LAK with a full core hole on r2SCAN geometries gives an O atom (of a hydroxyl; neighbours Zn at 1.98 Å (which has 4 O), In at 2.20 Å (6 O), In at 2.46 Å (6 O); H at 0.980 Å; 0.98 Å from the defect) at interstitial H (charge +1; as a hydroxyl; nearest metals Zn at 2.4 Å, In at 2.7 Å, In at 2.9 Å, Zn at 2.9 Å and In at 2.9 Å) in InGaZnO4 in the amorphous phase (broadening of 1 eV, energy axis shifted so the ZnO peak matches experiment) (remark: not checked against measurements; a learned potential made the glass; includes a lasting rearrangement of the glass) an O K-edge absorption cross section at the 1st of 2 peaks of 1.26 Mb and an O K-edge XAS peak cross-section (peak 2 of 2) of 1.07 Mb.